According to r²SCAN+rVV10, the reaction SiH2Cl2(g) → SiH2Cl* + Cl* (dissociative adsorption) at two neighbouring rebonded atoms at a step's foot (bare Ge and bare Ge) on otherwise H-passivated Si(001)-2×1 surface with rebonded SB steps (surface cell area 4.73 nm²) (remark: not checked against measurements) has an E_ads of the unreacted molecule (negative = bound) of -0.42 eV and a reaction energy ΔE, separated reactants → product of -1.87 eV.
According to transition-state theory on rev-vdW-DF2//r²SCAN+rVV10, tetraisopropoxohafnium adsorbed on a full inhibitor layer of (dimethylamino)trimethylsilane (bound by SiMe3(NMe2) + H* → SiC3H9* + C2H7N; 2.8 per nm²) on amorphous SiO2 with 4.1 OH per nm² (1.45 nm² cell) (remark: not checked against measurements; one patch of a glass that a learned potential made; the slab has a lower form; with estimated vibrations) has a 150 °C rate constant for desorption as the intact molecule, as log10(k/s⁻¹) of 12.1.
At the r²SCAN+rVV10 level, a surface Hf atom (bonded to 6 O, and to C of the adsorbate; 0.8 Å below the adsorbate-free surface's top heavy atom) beside reacted AlMe3 (split into C2H6Al (on Hf and O) and CH3 (on Hf)) on clean m-HfO2(001) (adsorbate coverage of 0.95 per nm²) (remark: the surface is metastable, as it has a lower form; other products may be lower) shows a length of the shortest hafnium–oxygen bond of 2.00 Å, a Hf-O bond length (max) of 2.45 Å and a surface–adsorbate Hf–C bond length of 2.48 Å.
According to transition-state theory on r²SCAN-D4//PBE0-D3(BJ) with Lindemann falloff, the gas-phase reaction SiH3Cl → SiHCl + H2 (remark: the same calculation in ωB97M-V missed its lab check on main-group rates) has a log10 of the rate coefficient in s⁻¹ at 300 °C with N2 as bath gas at 100 Pa of -9.8.
According to r2SCAN, the Sn-N pair (Sn(Si)–N(i)) in diamond cubic Si (charge state -1) (remark: such values missed their lab check; one k-point can split like atoms by about 0.3 eV; the frozen core may make Si's shifts 10 to 20% too large) has a ΔE_B(Si 2p) w.r.t. perfect bulk (initial-state approx., 1 atom, 1.1 Å from defect center) of 0.22 eV, a ΔE_B(Si 2p) w.r.t. perfect bulk (initial-state approx., 1 atom, 2.6 Å from defect center) of -0.41 eV, an initial-state Si 2p core-level binding-energy shift relative to the perfect crystal, averaged over 2 atoms 3.0 Å from the defect center of -0.32 eV, an initial-state Si 2p core-level binding-energy shift relative to the perfect crystal, averaged over 2 atoms 3.4 Å from the defect center of -0.55 eV, an initial-state Si 2p core-level binding-energy shift relative to the perfect crystal, averaged over 2 atoms 3.6 Å from the defect center of -0.29 eV and a ΔE_B(Si 2p) w.r.t. perfect bulk (initial-state approx., 1 atom, 3.7 Å from defect center) of 0.10 eV.
According to rev-vdW-DF2, W in place of one Si atom in the top plane of the Mo/Si-terminated tetragonal MoSi2(110) surface (remark: this method missed its lab check on pure metals) has a substitution energy E_sub (W on the Si site, elemental solid reference states) of 1.06 eV and a segregation energy E_seg with respect to the same type of site at a depth of 4.5 Å (negative if this site is favoured) of -2.12 eV.
At the r²SCAN + SOC level, L12 Ag3In (remark: not checked against measurements) shows a ρλ at constant λ of 9.19 ×10⁻¹⁶ Ω m².
According to ωB97M-V/SMD//B3LYP-D4, the reaction in water from reactants SiF(NH2)3 and H3PO4 to products NH3 and SiF(NH2)2(OP(O)(OH)2) (in pure water, 1 M undissociated molecules, continuum solvation only) (remark: checked against only a few measurements) has a Gibbs free energy of reaction at 25 °C of -47.9 kJ mol⁻¹ and a Δ_rE (electronic) of -68.3 kJ mol⁻¹.
According to r2SCAN, the Ge-vacancy pair (GeNi–VNi) in MnP-type NiSi (at the global minimum of its migration energy profile) (remark: a rival form or path lies close; not checked against measurements) has a defect relaxation volume of 3.3 Å^3.
According to HSE06 on r²SCAN+rVV10 geometries, Nb/N co-substituted polar orthorhombic Hf0.5Zr0.5O2, Nb at 6.25% of the cation sublattice and N at 3.12% of the anion sublattice (zero stress, single Hf15Zr15Nb2O62N2 SQS, homogeneous polarization switching via Pbcm, O ions crossing the cation planes) (remark: not checked against measurements) has an energy barrier for polarization reversal of 174.9 meV per formula unit.
At the r²SCAN+rVV10 level, the reaction O-H* + O-AlMe2* → (O)2AlMe* + CH4 (later ligand exchange; following O-H* + AlMe3 → O-AlMe2* + CH4; the grafted Al is bonded to one O and one OH of the surface) on hydroxylated (0001) surface of α-Al2O3 with a bridging OH density of 15.3 nm⁻² (surface cell area 1.37 nm²) (remark: not checked against measurements) shows a reaction energy ΔE_r to the isolated products of -1.01 eV, a ΔE(ads. products), pre-desorption reaction energy of -1.19 eV and an energy of desorption of the gaseous product of 0.18 eV.
According to LAK on r²SCAN geometries, a Zn atom (neighbours O at 1.94, 1.96, 1.96 and 2.14 Å; nearest metal Zn at 2.82 Å; 1.97 Å from the defect) at an O vacancy (charge +1; the missing O was bonded to 2 In and 2 Zn; nearest metals Zn at 2.0 Å, In at 2.3 Å, Zn at 2.5 Å, In at 2.9 Å and Zn at 3.3 Å) in indium zinc oxide (amorphous, 1 In per 5 Zn) (remark: a learned potential made the glass; it may ionize in a larger cell; this form is never the stable one in HSE06) has an atomic s spin population ρ_s in the PAW sphere of 0.011 electrons, an atomic p spin population (PAW sphere) of 0.012 electrons and a net spin of d character in the atom's projector augmented-wave sphere of 0.008 electrons.
According to HSE06, an interstitial O2 molecule in a-InGaZnO of composition In:Ga:Zn = 1:3:2 (cavity-adjacent position occupied in the 0 charge state by spin-triplet O2, both O atoms uncoordinated by metal) (remark: a learned potential made the glass; not checked against measurements, and a related check on crystals missed; one site in one model) has a correlation energy U including structural relaxation of -0.19 eV.
At the RPBE ΔSCF on r²SCAN+rVV10 geometries level, an O atom (bonded to C, and to W of the surface) of intact adsorbed CO on bare W(110) slab (adsorbate coverage of 0.88 per nm²) (remark: its lab check passed, but had no case like this) shows an O 1s binding energy (referenced to the Fermi level, calibrated to one measured line) of 531.01 eV.
At the LAK on r²SCAN geometries level, an O atom (bonded to 2 In and 1 Ga at 1.79 to 2.17 Å) in amorphous InGaZnO4 (defect-free, quenched sample 4) (remark: such values missed their lab check; a learned potential made the glass) shows a nuclear quadrupole coupling constant C_Q of ¹⁷O of 3.41 MHz.
At the ωB97X-D3(BJ) level, gaseous SnCp2⁺ (doublet, rearranged, cation of: bis(cyclopentadienyl)tin) shows a net Hirshfeld charge on the Sn atom of 0.52 e and a spin population (Hirshfeld) of the tin atom of 0.03.
According to rev-vdW-DF2, CN adsorbed on the Rh(111) surface precovered with 5.0 × 10^14 CH3C/cm² (1.01 nm² surface supercell) has a shortest C-Rh distance (adsorbate C, surface Rh) of 2.09 Å and a C–N bond distance in the adsorbate of 1.20 Å.
At the r²SCAN+rVV10 level, the reaction Ru(tmm)(CO)3 → Ru(tmm)(CO)2* + CO (Ru(tmm)(CO)3 = tricarbonyl(trimethylenemethane)ruthenium) at a full inhibitor layer of acetylacetone (enol) (bound by Hacac + NH2* → C5H7O2* + NH3; 3.4 per nm²) on amorphous Si3N4 with 4.3 NH2 and 4.3 NH per nm² (1.16 nm² cell) (remark: not checked against measurements; from a constrained structure, not a true saddle; its edge-sharing tetrahedra may be unusually reactive; one patch of a glass that a learned potential made; the slab has a lower form) shows an E_TS − E(separated reactants) of 5.81 eV, an activation energy from the adsorbed state of 6.30 eV and a shift of the transition-state energy by the inhibitor, inhibited less uninhibited surface, each at its best site of 4.89 eV.
At the PBEsol on r²SCAN+rVV10 geometries level, an isolated slab with 6 metal-atom layers built from bulk P42/nmc Hf0.5Zr0.5O2 in the (001) orientation (indexed with a = 3.6 Å, b = 3.6 Å, c = 5.2 Å, alternating Hf/Zr layers, coverage of 4 H2O per 26 Å² surface cell on each side) (remark: the same calculation in r2SCAN+rVV10 missed its lab check; the film left that phase as it relaxed, and what it became depends on the search) shows an average adsorption energy E_ads per H2O molecule, referenced to the clean slab (negative if favourable) of -1.074 eV.
According to PBEsol (partly with r²SCAN force constants) + T-matrix and Boltzmann transport, B on Al's site in AlSb (F-43m) (neutral, 1e20 defects/cm³) (remark: the same calculation in r2SCAN missed its lab check) has a ⟨τ_ph-def⁻¹⟩ at 0.5 THz (IFC perturbation only) of 0.031 ns⁻¹, a ⟨τ_ph-def⁻¹⟩ at 1 THz (IFC perturbation only) of 0.76 ns⁻¹, a ⟨τ_ph-def⁻¹⟩ at 1.5 THz (IFC perturbation only) of 15 ns⁻¹, a ⟨τ_ph-def⁻¹⟩ at 2 THz (IFC perturbation only) of 66 ns⁻¹ and a ⟨τ_ph-def⁻¹⟩ at 3 THz (IFC perturbation only) of 61 ns⁻¹.
According to optB88-vdW on rev-vdW-DF2 geometries, an ordered monolayer of the phosphonic acid C8H19O3P (R-PO(OH)2 → RPO3* + H2, R = octyl) on adsorbate-free Co(0001) surface (packing density 3.81 molecules/nm², 1 per supercell) (remark: not checked against measurements; uncertain by about 0.2 μB) has a change in the ferromagnetic slab's spin magnetic moment on monolayer formation of 0.1 μB per molecule.
According to B2GP-PLYP-D3(BJ)//ωB97X-D3(BJ), the gas-phase dissociative ionization e⁻ + Fe(CO)(NO)2 → Fe(NO)2⁺ + CO + 2 e⁻ (remark: not checked against measurements) has a 0 K thermochemical threshold energy of 8.83 eV.
At the r2SCAN level, an O atom (bonded to 3 In and 1 Ga; 2.16 Å from the defect) at interstitial H (charge -1; as H on metal; nearest metals In at 1.8 Å, In at 2.2 Å, Ga at 2.3 Å, In at 2.6 Å and Ga at 3.5 Å) in amorphous In-Ga oxide (In:Ga = 2:1) (remark: not checked against measurements; a learned potential made the glass; usually not the lowest form at this charge; without the cell's charged background, about 0.2 eV higher per unit of positive charge; with the core hole its sign may differ) shows an initial-state contribution to the O 1s binding energy shift from the average over O atoms in the defect-free film of 0.36 eV and an initial-state contribution to the O 1s binding energy shift, referenced to the same atom with no defect present of 0.02 eV.
According to RPBE on r²SCAN geometries, Ni diffusion via vacancies in CTa (Fm-3m, no. 225) (Ta-site substitutional–vacancy pair, vacancy also on the Ta site) (remark: not checked against measurements) has a vacancy–solute binding energy, positive for attraction of -0.13 eV.
At the HISS level, interstitial-type H defect near the boundary of non-crystalline HfO2 on non-crystalline InGa3Zn2O8 (host a-InGa3Zn2O8, depth from interface 1: 1.4 Å, bonded neighbors: 1 O at q = +1, 1 In and 1 Zn at q = -1) (remark: one site in one model; one charge is only metastable; the glass itself may hold the carrier; includes a wider rearrangement of the stack; the same calculation in HSE06 missed its lab check) shows an E_t − E_v (+1/-1), a-InGa3Zn2O8 of 4.38 eV.
At the optB88-vdW//rev-vdW-DF2 level, the elementary step TiBr4* + AlCl3* → AlBrCl3* + TiBr3* on Al-terminated Al3Ti(110) (remark: this method puts whole depositions too far uphill; the program warned about an electronic state) shows a ΔE of reaction with adsorbates at infinite separation of 0.82 eV.
At the HSE06 level, wurtzite AlN co-doped with Ca (12.5% of cation sites) and Si (12.5% of cation sites) (no applied stress, one SQS realization with cell contents Al36Ca6Si6N48) (remark: the same calculation in r2SCAN+rVV10 missed its lab check) shows an optical dielectric constant normal to the c-axis of 4.31 and an ε_∞ parallel to c of 4.42.
According to PBE0-D3(BJ), the gas-phase reaction HfCp2Br2 → HfCp2Br + Br (remark: not checked against measurements) has a DH_298 (bond dissociation enthalpy) of 377.3 kJ mol⁻¹ and a reaction entropy at 298 K and 1 bar of 145 J/(mol K).
At the HSE06 level, interstitial O in non-crystalline Ga2O3 (site that forms a peroxide in charge state 0, with O–Ga bond lengths of 1.88 and 2.15 Å for one O and 1.98 and 2.08 Å for the other, E_F at the CBM, referenced to ½O2) (remark: a learned potential made the glass; not checked against measurements, and a related check on crystals missed; a single hole may be bound too weakly; one site in one model) shows a charged-state formation energy (q = -1) of -0.46 eV.
At the PBEsol level, interstitial Ti in NiSi2 (Fm-3m) (remark: not checked against measurements; the real crystal may never be dilute in its defects) shows a formation energy above that of the most favorable Ti site, at the Ni-rich extreme where the formation energy of a native defect falls to zero of 0.00 eV, a formation energy above that of the most favorable Ti site, at the Si-rich extreme where the formation energy of a native defect falls to zero of 0.00 eV and a ΔE_f relative to the most stable Ti site (midpoint chemical potentials) of 0.00 eV.
According to PBEsol, Sn2 cluster on Mo(110) (most favorable adsorption geometry found, cluster unreacted with the surface) (remark: the same calculation in r2SCAN+rVV10 missed its lab check) has a cluster binding energy per atom vs. separated adatoms on the surface (positive = bound) of 0.11 eV and a dissociation energy for loss of one atom as an isolated adatom of 0.21 eV.
At the optB88-vdW//rev-vdW-DF2 level, an adlayer of chd on Al-terminated RuAl(100) (1.07 nm² cell, chd: 1,3-cyclohexadiene) (remark: not checked against measurements) shows a ΔE_ads per adsorbate (mean, 0.9 nm^-2, negative = exothermic) of -1.82 eV, a ΔE_ads per adsorbate (mean, 1.9 nm^-2, negative = exothermic) of -1.87 eV and a ΔE_ads per adsorbate (mean, 2.8 nm^-2, negative = exothermic) of -1.88 eV.